Q: What does LAK with a full core hole on r²SCAN geometries give for an O atom (neighbours Ga at 1.80 Å (which has 4 O), Zn at 1.95 Å (4 O), In at 2.08 Å (3 O); 1.72 Å from the defect) at an O vacancy (charge 0; the missing O was bonded to 3 In and 1 Ga; nearest metals In at 2.2 Å, Ga at 2.2 Å, In at 2.4 Å, In at 2.8 Å and In at 3.0 Å) in amorphous InGaZnO4 of low density (5.53 g/cm³) (remark: such values missed their lab check; a learned potential made the glass)?
A: The chemical shift of the O K absorption edge onset vs. the same atom with the defect absent is 0.61 eV and the shift of the intensity-weighted mean energy of the O K-edge absorption vs. the same atom with the defect absent is 0.02 eV.